Formula & Case & Theory & Remark & Result \\
\hline
clean (0001) surface of cobalt & Al atom (in CH3Al; bonded to C, and to 3 Co of the surface) of reacted AlMeCl2 (split into CH3Al (on Co) and 2 × Cl (on Co)), at a coverage of 1.19/nm² & r2SCAN ΔSCF on r2SCAN+rVV10 geometries & not checked against measurements; other products may be lower & core-level Al 2p3/2 binding-energy shift (relative to Al bonded to C and 2 Cl in gaseous AlMeCl2, after adding the adsorbate-free surface's work function) -4.03 eV; initial-state part of the Al 2p3/2 shift (relative to Al bonded to C and 2 Cl in gaseous AlMeCl2, after adding the adsorbate-free surface's work function) -0.54 eV; final-state (screening) part of the Al 2p3/2 shift (relative to Al bonded to C and 2 Cl in gaseous AlMeCl2, after adding the adsorbate-free surface's work function) -3.49 eV \\
hydroxylated α-Al2O3(0001), with 15.3 bridging OH per nm² & surface Al atom (bonded to 5 O; 1.4 Å below the adsorbate-free surface's top heavy atom; one of 2 alike) beside reacted MoCl5 (turned into Cl5HMoO (with OH from the slab, with no bond to the surface)), coverage 0.73 per nm² & PBEsol ΔSCF on r2SCAN+rVV10 geometries & its lab check passed, but had no case like this; other products may be lower & core-level Al 2p3/2 binding-energy shift (relative to the substrate's own line) 0.42 eV \\
bare AlN(10-10) surface & surface Al atom (bonded to 3 N, and to N of the adsorbate; 0.1 Å above the adsorbate-free surface's top heavy atom; one of 2 alike) beside intact adsorbed Hf(NEtMe)4, at a coverage of 0.59/nm² & HSE06 ΔSCF on r2SCAN+rVV10 geometries & its lab check passed, but had no case like this; partly dissociated, with a bond stretched by over 18%; at best metastable, as a reacted form is lower & core-level Al 2p3/2 binding-energy shift (relative to the substrate's own line) -0.17 eV \\
bare NiAl(110) & surface Al atom (bonded to 6 Ni and 3 Al, and to Cl and W of the adsorbate; 0.1 Å above the adsorbate-free surface's top heavy atom) beside intact adsorbed WCl6, coverage 1.08 per nm² & r2SCAN ΔSCF on r2SCAN+rVV10 geometries & its lab check passed, but had no case like this; partly dissociated, with a bond stretched by over 18%; may be in another magnetic state; at best metastable, as a reacted form is lower & core-level Al 2p3/2 binding-energy shift (relative to the substrate's own line) 0.39 eV; initial-state part of the Al 2p3/2 shift (relative to the substrate's own line) 0.45 eV; final-state (screening) part of the Al 2p3/2 shift (relative to the substrate's own line) -0.06 eV \\
clean (110) surface of molybdenum & Al atom (bonded to C, and to 3 Mo of the surface) of intact adsorbed AlHMe2, at a coverage of 0.89/nm² & RPBE ΔSCF on r2SCAN+rVV10 geometries & not checked against measurements; partly dissociated, with a bond stretched by over 18%; at best metastable, as a reacted form is lower & core-level Al 2p3/2 binding-energy shift (relative to Al bonded to H and 2 C in gaseous AlHMe2, after adding the adsorbate-free surface's work function) -2.67 eV \\
clean (111) surface of silver & Al atom (in C2H6Al; bonded to 2 C, and to 3 Ag of the surface) of the adsorbed product of the step AlMe3 → AlMe2* + Me*, at a coverage of 0.87/nm² & RPBE ΔSCF on r2SCAN+rVV10 geometries & not checked against measurements; the product may have lower forms & core-level Al 2p3/2 binding-energy shift (relative to Al bonded to 3 C in gaseous AlMe3, after adding the adsorbate-free surface's work function) -2.23 eV \\
pristine (001) facet of m-HfO2 & Al atom (bonded to O and 2 C, and to O of the surface) of intact adsorbed AlMe2(OiPr), at a coverage of 0.95/nm² & PBEsol ΔSCF on r2SCAN+rVV10 geometries & not checked against measurements; the surface is metastable, as it has a lower form; at best metastable, as a reacted form is lower; a bond of the surface opens & core-level Al 2p3/2 binding-energy shift (relative to Al bonded to O and 2 C in gaseous AlMe2(OiPr)) -1.02 eV \\
(101) surface of α-cristobalite SiO2 with NH2 at a coverage of 4.9 nm⁻² & Al atom (in C4H10AlO; bonded to O and C, and to 2 N of the surface) of the adsorbed product of the step N-H* + AlMe2(OiPr) → N-AlMe(OiPr)* + CH4, at a coverage of 0.61/nm² & HSE06 ΔSCF on r2SCAN+rVV10 geometries & not checked against measurements; one of several forms of this termination; the surface is metastable, as it has a lower form; the product may have lower forms & core-level Al 2p3/2 binding-energy shift (relative to Al bonded to O and 2 C in gaseous AlMe2(OiPr)) -1.89 eV \\
bare GaN(10-10) surface & Al atom (bonded to 3 C, and to N of the surface) of intact adsorbed AlEt3, at a coverage of 1.01/nm² & HSE06 ΔSCF on r2SCAN+rVV10 geometries & not checked against measurements; at best metastable, as a reacted form is lower & core-level Al 2p3/2 binding-energy shift (relative to Al bonded to 3 C in gaseous AlEt3) -0.96 eV \\
fluorine-terminated silicon (111) with one fluorine atom on each outermost silicon atom & Al atom (in C2H6AlCl; bonded to 2 C and Cl, and to F of the surface) of reacted AlMe2Cl (turned into C2H6AlClF (with F from the slab, on Si)), at a coverage of 0.87/nm² & PBEsol ΔSCF on r2SCAN+rVV10 geometries & not checked against measurements; an idealized termination; other products may be lower & core-level Al 2p3/2 binding-energy shift (relative to Al bonded to 2 C and Cl in gaseous AlMe2Cl) -0.91 eV \\
fluorinated wurtzite ZnO(10-10), with 11.9 F per nm² & Al atom (in AlCl2; bonded to 2 Cl, and to F and O of the surface) of reacted AlCl3 (split into AlCl2 (on F and O) and Cl (on Zn)), coverage 0.75 per nm² & PBEsol ΔSCF on r2SCAN+rVV10 geometries & not checked against measurements; the surface is metastable, as it has a lower form; other products may be lower & core-level Al 2p3/2 binding-energy shift (relative to Al bonded to 3 Cl in gaseous AlCl3) -1.51 eV \\